First-principles data

(V_O + F) near the interface of GaN(0001) with overlying Al2O3 (amorphous Al2O3 on GaN(0001) (Ga face), interface no. 1, 4.8 Å from the interface into the Al2O3) was studied in hybrid DFT (HSE06) (remark: one site in one model; a lower state of another sort isn't counted; a lower structure may be missing; not checked against measurements), where its binding energy of F relative to an interstitial F 5.2 Å into the amorphous Al2O3, EF at the valence-band maximum of GaN (positive = bound) equals 2.66 eV and its binding energy of F relative to an interstitial F 5.2 Å into the amorphous Al2O3, EF at the GaN midgap (positive = bound) equals 2.66 eV. Within HSE06+D3(BJ), an O vacancy with added F near the interface of amorphous Al2O3 on SnO(001) (within non-crystalline Al2O3, 1.1 Å from interface no. 1) (remark: one site in one model; not checked against measurements) is found to have a binding energy of F relative to an interstitial F 5.2 Å into the amorphous Al2O3, EF at the valence-band maximum of SnO (positive = bound) of 3.31 eV, a binding energy of F relative to an interstitial F 5.2 Å into the amorphous Al2O3, EF at the SnO midgap (positive = bound) of 3.07 eV and a F dissociation energy to an interstitial site 5.2 Å into a-Al2O3, EF at the SnO CBM (positive if bound) of 2.82 eV. Within hybrid DFT (HSE06), V_O + F near the interface of a-Al2O3 on bixbyite In2O3(001) (within non-crystalline Al2O3, 0.0 Å from interface no. 2) (remark: one site in one model; includes a wider rearrangement of the stack; a lower structure may be missing; not checked against measurements) is found to have a binding energy (positive if bound) relative to interstitial F 5.2 Å into the amorphous Al2O3 (Fermi level at the VBM of bixbyite In2O3) of 2.46 eV, a binding energy (positive if bound) relative to interstitial F 5.2 Å into the amorphous Al2O3 (Fermi level at mid-gap of bixbyite In2O3) of 2.46 eV and a binding energy (positive if bound) relative to interstitial F 5.2 Å into the amorphous Al2O3 (Fermi level at the CBM of bixbyite In2O3) of 2.46 eV.